DFT results

Compound; Symmetry; System; Method; Remark; Result
tetragonal CaMnFeSi₂; I4̄m2, No. 119; Ge_Si defect, with 10% germanium; r²SCAN+rVV10; -; "DOS near E_F (about ±0.4 eV) 0.466 states/eV per atom; spin polarisation in the vicinity of the Fermi level -14.51 %; total spin moment m_s of the cell 19.75 Bohr magnetons; highest spin magnetic moment among all atomic sites 2.762 Bohr magnetons"
monoclinic Sc₄GaAl₂N₇; Cm, No. 8; V_N (q = 0) defect (site 3 of 7), 28-site supercell, all Δμ = 0 relative to the elemental phases; MACE-MPA-0+D3(BJ) (machine-learned potential); -; formation energy 2.42 eV
cubic PdAl₂; Fm3̄m, No. 225; Pb_Al defect, with 3.12% lead; HSE06; doubtful; DOS near E_F (about ±0.4 eV) 0.273 states/eV per atom
orthorhombic MgCd₂SnO₄; Amm2, No. 38; Mg_Cd (q = 0) defect, periodic cell with 32 atoms; GW (G0W0@r²SCAN); doubtful: a label or description may not fit the structure that was computed; calculated widest band gap in the vicinity of the Fermi level 1.533 eV
monoclinic RbTl₂InBr₄; P2/m, No. 10; V_In (q = 0) defect, periodic cell with 32 atoms; r²SCAN; -; "calculated widest band gap in the vicinity of the Fermi level 1.553 eV; calculated HOMO-LUMO energy gap ΔE_HL 0.000 eV"
CsNaHgF6; P312; neutral O interstitial, 27-atom cell; PBEsol; -; max. displacement of host atoms 2.029 Å
cubic tricopper nitride; -; substitutional vanadium on the copper site, site fraction 1/24; HSE06; doubtful: the moment doesn't fit the electron count, so bands are partly filled on this k-mesh; "calculated HOMO-LUMO energy gap ΔE_HL 0.000 eV; total spin moment m_s of the cell 2.5 Bohr magnetons; highest spin magnetic moment among all atomic sites 2.102 Bohr magnetons"
rhombohedral LiFeO₃; R3̄, No. 148; Co_Fe defect, site fraction 1/8; mBEEF; -; "total spin moment m_s of the cell 1 Bohr magnetons; highest spin magnetic moment among all atomic sites 2.367 Bohr magnetons"
triclinic CsSe₃; P1̄, No. 2; -; evGW@r²SCAN; -; calculated band gap 2.92 eV
tetragonal CrCo₅As; P4/mmm, No. 123; V_Cr (q = 0) defect, 28-site supercell, all Δμ = 0 relative to the elemental phases; PBEsol; doubtful; formation energy 3.38 eV
L12 PdCu₃; Pm3̄m, No. 221; As_Cu defect, site fraction 1/24; PBEsol; -; substitution energy E_sub -0.55 eV
Zr₂TiS₃Se₃; -; Sc_Zr defect (next to 3 S and 3 Se) in a sheet, site fraction 1/6; PBEsol; doubtful; work function Φ 6.06 eV